Calculated properties

We ran HSE06 on r²SCAN geometries on an O atom (bonded to 1 In and 2 Ga at 1.83 to 2.12 Å) in amorphous In-Ga-O with In:Ga = 2:1 (defect-free, quenched sample 2) (remark: such values missed their lab check; a learned potential made the glass) and found that its oxygen-17 quadrupolar coupling C_Q is 6.02 MHz. When orthorhombic (oIII, Pca2_1) ZrO2 with 1.56% of its oxygen sites left vacant without charge compensation ((001) film at -2% biaxial strain, Zr32O63 cell, single domain, axis 1 the long one and 3 along the polarization as counted from fluorite) is calculated with DFT-r2SCAN (remark: not checked against measurements), the elastic stiffness C11 is 429 GPa, the elastic stiffness C22 is 388 GPa, the elastic stiffness C33 is 394 GPa, the elastic stiffness C23 is 142 GPa, the elastic stiffness C13 is 131 GPa and the elastic stiffness C12 is 190 GPa. We ran r²SCAN-D4//ωB97X-D3(BJ) on the gas-phase dissociative ionization e⁻ + AsMe2(iPr) → AsMe2⁺ + iPr + 2 e⁻ (remark: not checked against measurements) and found that its thermochemical threshold at 0 K is 10.21 eV. When a rutile-type TiO2(110) slab with 0.9 HBr per nm² adsorbed on its originally bare surface (1.15 nm² cell) is calculated with r²SCAN+rVV10 (remark: from a provisional projection; sensitive to the slab's thickness), the ICOHP(Br-Ti), mean for added Br bonded to 1 Ti is -3.86 eV and the average Br–Ti ICOBI of added Br atoms coordinated to 1 Ti is 0.89. We ran r²SCAN+rVV10//rev-vdW-DF2 on the reaction Si(CH3)(OC(CH3)(CHC(CH3)(O)))* → acac* + SiCH3* on Ni(111) (acac: acetylacetonate) (remark: the same calculation in rev-vdW-DF2 missed its lab check; the saddle has no imaginary mode on a rigid slab) and found that its forward barrier E_a,fwd, referenced to the adsorbed reactant is 0.65 eV. We ran transition-state theory on r²SCAN+rVV10 on the reaction O-H* + Ru(EtCp)2 → O-Ru(EtCp)* + EtCpH (Ru(EtCp)2 = bis(ethylcyclopentadienyl)ruthenium) on β-Si3N4(0001) with surface group densities of 6.0 nm⁻² (OH) and 6.0 nm⁻² (NH) (1.50 nm² cell, gas at 10 Pa) (remark: this method missed its lab check on sticking probabilities; the slab has a lower form) and found that its Arrhenius activation energy E_a with the adsorbed state as initial state, T = 250 °C is 1.72 eV, its log10 of the attempt frequency for reaction from the adsorbed state in s⁻¹ at 250 °C is 12.7, its log10 of the first-order rate constant for reaction of the adsorbed species, in s⁻¹, at 250 °C is -3.9, its log10 of the rate constant of the reverse reaction in s⁻¹ at 250 °C is 11.4 and its log10 of the reactive sticking coefficient at 250 °C is -18.5. When the gas-phase reaction Zn(NHMe)2 → ZnH(NHMe) + HN=CH2 is calculated with transition-state theory on ωB97M(2)//PBE0-D3(BJ) (remark: not checked against measurements), the lg(k∞/s⁻¹) at T = 200 °C is -7.6, the lg(k∞/s⁻¹) at T = 300 °C is -4.0 and the lg(k∞/s⁻¹) at T = 400 °C is -1.4. When N on O's site in HfSiO4 (space group I41/amd) (charge -1, Cs symmetry, local vibrational mode: the highest of 2, mainly a stretch of Si-N) is calculated with PBEsol at r²SCAN's lattice (remark: its lab check passed, but had no case like this; may lie within the host's longitudinal optical band), the harmonic vibrational wavenumber is 1119 cm-1. We ran PBE0-D3(BJ)/SMD//B3LYP-D4 on the aqueous cleavage of the Si-N bond of Si(NH2)(OH)2-N(SiH3)2 (a cluster model of silicon nitride) by water (helped by H3PO4) (3 further explicit waters, etchant at 1 mol/L, associative path) (remark: this method missed its lab check) and found that its complexation free energy at 25 °C (reactant complex minus separated reactants) is -17.0 kJ mol⁻¹, its ΔG_TS1 relative to the sum of the isolated reactants (Si–O bond making, T = 25 °C) is 17.0 kJ mol⁻¹, its Gibbs free energy of the first intermediate (adduct) relative to the separated reactants at 25 °C is 1.9 kJ mol⁻¹, its Gibbs free energy of the second intermediate (adduct) relative to the separated reactants at 25 °C is 0.6 kJ mol⁻¹, its G_rel of the 3rd TS (H transfer, T = 25 °C, zero at separated reactants) is 2.2 kJ mol⁻¹ and its Int3 adduct free energy vs. free reactants (25 °C) is -8.5 kJ mol⁻¹. We ran DFT-PBEsol on polar orthorhombic (Pca21) Hf0.5Zr0.5O2 with Ti on 6.25% of the cation sites ((111) film at 0% biaxial strain, one quasi-random Hf15Zr15Ti2O64 cell, single domain, axis 1 the long one and 3 along the polarization as counted from fluorite) (remark: not checked against measurements) and found that its piezoelectric charge constant d33,f of a clamped film, perpendicular to the film plane is -1.70 pm/V. When the reaction Si-O + HCl → Si-Cl + H-O of one molecule with one Si-O bond in Si2N2O glass (at one 1.63 Å bond picked for a low transition state and for a low product, with the attacked Si bonded to 3 O and 1 N, and the leaving O to 2 Si at an angle of 120° to the bond) is calculated with PBE0-D3(BJ) on r²SCAN+rVV10 geometries (remark: the same calculation in r2SCAN+rVV10 missed its lab check on reaction energies; a learned potential made the glass; the attacked bond doesn't fully break), the energy of reaction from the separated gas molecule and glass, negative when energetically favored is -0.40 eV. We ran rev-vdW-DF2 with spin-orbit coupling on a 4-layer stack of InSe in AbbA BccB AbbA BccB stacking (sites lettered from the bottom, anions in capitals, doped by two symmetric gates, carriers at 300 K, atoms held fixed) (remark: not checked against measurements) and found that its p_3/p_tot (layers numbered from the bottom) at hole doping p_tot = 1×10¹³ cm⁻² is 0.33, its p_4/p_tot (layers numbered from the bottom) at hole doping p_tot = 1×10¹³ cm⁻² is 0.17, its p_1/p_tot (layers numbered from the bottom) at hole doping p_tot = 0.3×10¹³ cm⁻² is 0.16, its p_2/p_tot (layers numbered from the bottom) at hole doping p_tot = 0.3×10¹³ cm⁻² is 0.33, its p_3/p_tot (layers numbered from the bottom) at hole doping p_tot = 0.3×10¹³ cm⁻² is 0.34 and its p_4/p_tot (layers numbered from the bottom) at hole doping p_tot = 0.3×10¹³ cm⁻² is 0.16. When Zr-site Ga in tetragonal O4SiZr (space group I41/amd, no. 141) is calculated with DFT-r2SCAN, the Bader charge of the Ga atom in charge state +1 is 2.09 e, the Bader charge of the Ga atom in charge state -1 is 2.09 e, the Bader charge of the Ga atom in charge state -2 is 1.54 e and the Bader charge of the Ga atom in charge state -3 is 0.95 e. When an O atom (bonded to 2 Ga and 1 Zn at 1.81 to 1.98 Å) in amorphous Ga-Zn-O with Ga:Zn = 5:1 (defect-free, quenched sample 1) is calculated with HSE06 on r²SCAN geometries (remark: such values missed their lab check; a learned potential made the glass), the oxygen-17 quadrupolar coupling C_Q is 4.85 MHz. We ran HSE06 on r²SCAN geometries on an O atom (bonded to 2 In, 1 Ga and 1 Zn at 1.86 to 2.27 Å) in amorphous InGaZnO4 (defect-free, quenched sample 1) (remark: such values missed their lab check; a learned potential made the glass) and found that its oxygen-17 quadrupolar coupling C_Q is 1.81 MHz. When an adlayer of NH2 on Pt(111) (1.29 nm² cell) is calculated with r²SCAN+rVV10//rev-vdW-DF2, the average formation energy per adsorbate at a coverage of 11.7 nm⁻², relative to gas-phase NH3 and H2 is 0.29 eV. We ran DFT-PBEsol on the band of the antisymmetric Si-O stretch of O bonded to two Si (the lower in wavenumber of 2 such; one mode per cell) at the reacting site after the step O-H* + O-SiH3* → (O)2SiH2* + H2 (earlier: SiH3(NiPr2) binds at O-H and loses NiPr2 as HNiPr2) on amorphous SiO2 with 4.1 OH per nm² (1.5 nm² cell) (remark: not checked against measurements; one small patch, and a learned potential made the glass; the product may have lower forms; rough, from few k-points) and found that its integrated IR absorption intensity per cell, summed over both in-plane polarisations is 150 km/mol. We ran ωB97M-V//ωB97X-D3(BJ) on the gas-phase insertion MoH2Cp2 + SiH2 → MoH(SiH3)Cp2 (remark: this method missed its lab check on transition metals' reaction enthalpies) and found that its molar reaction enthalpy Δ_rH at T = 298 K is -262.7 kJ mol⁻¹, its reaction free energy ΔG at 100 °C and 1 bar is -202.5 kJ mol⁻¹, its reaction free energy ΔG at 200 °C and 1 bar is -186.2 kJ mol⁻¹, its reaction free energy ΔG at 300 °C and 1 bar is -169.9 kJ mol⁻¹ and its reaction free energy ΔG at 400 °C and 1 bar is -153.7 kJ mol⁻¹. We ran DFT-r2SCAN on the Σ17(530)[001] symmetric tilt grain boundary of fcc aluminum (remark: not checked against measurements) and found that its separation work with plain, relaxed crystal surfaces as the final state is 1.69 J/m2 and its W_sep (perfect crystal, cleaved on the boundary planes) is 2.31 J/m2. We ran DFT-r2SCAN on wurtzite-type Al0.67Sc0.33N with lanthanum substituted on 16.7% of the cation sites ((0001) film at +1% biaxial strain, one quasi-random Al24Sc16La8N48 cell) (remark: not checked against measurements) and found that its lattice constant a is 3.457 angstrom and its c lattice parameter is 5.115 angstrom. When NO on CoSi(100) with mixed Co/Si termination (1.17 nm² cell) is calculated with rev-vdW-DF2 (remark: a forced packing, past saturation), the eΦ at an adsorbate coverage of 15.4 per nm² is 6.34 eV and the mean Bader charge per adsorbate at 15.4 per nm² is -0.50 e. We ran r²SCAN+rVV10 on a C atom (bonded to 3 H and N; one of 6 alike) of gaseous tris(dimethylamido)antimony (Sb(NMe2)3) (isolated molecule) and found that its shortest C–H bond length is 1.09 angstrom, its length of the longest carbon–hydrogen bond is 1.10 angstrom and its d(C–N) is 1.45 angstrom. We ran r²SCAN+rVV10 with PBEsol's Born charges and ε∞ on Ruddlesden-Popper Sr2TiO4 with 2 Ti replaced by Sn per 4 formula units (lowest arrangement found, stress-free, space group Cmmm, the ideal Ruddlesden-Popper cell's axes a ≤ b, single domain at 0 K and fixed strain) (remark: this method missed its lab check; its symmetry isn't settled) and found that its mean zero-frequency dielectric permittivity ε(0) is 24.8, its static dielectric tensor component ε_aa is 29.0, its static dielectric constant along b is 29.0 and its total (ionic + electronic) dielectric constant in the c direction is 16.2. When P-site F in cubic AlP (charge +2, F relaxed off the site, no free-carrier scattering, 1e20 defects/cm³) is calculated with PBEsol (partly with r²SCAN force constants) + T-matrix and Boltzmann transport (remark: the same calculation in r2SCAN missed its lab check on dopants that give free carriers; the defect's scattering is probably a little low), the average phonon-defect relaxation rate 1/τ at 1 THz, force-constant change only is 0.57 ns⁻¹, the average phonon-defect relaxation rate 1/τ at 1.5 THz, force-constant change only is 3.8 ns⁻¹, the average phonon-defect relaxation rate 1/τ at 2 THz, force-constant change only is 18 ns⁻¹, the average phonon-defect relaxation rate 1/τ at 3 THz, force-constant change only is 170 ns⁻¹, the average phonon-defect relaxation rate 1/τ at 4 THz, force-constant change only is 120 ns⁻¹ and the average phonon-defect relaxation rate 1/τ at 6 THz, force-constant change only is 130 ns⁻¹.